First-principles data

ScLa2Si2 (Immm, #71); PET-OMAD-S (machine-learned potential); lowest zone-center optical phonon frequency (negative if imaginary): 86.81 cm⁻¹